At the rev-vdW-DF2 level, HI adsorbed on the Si-terminated (112) surface of tetragonal MoSi2 precovered with Si at 7.3 nm⁻² (1.24 nm² surface supercell) (remark: an adsorbed state may be short-lived; the search may have missed a lower arrangement of the layer) shows a d(I–H) in the adsorbate of 1.77 angstrom.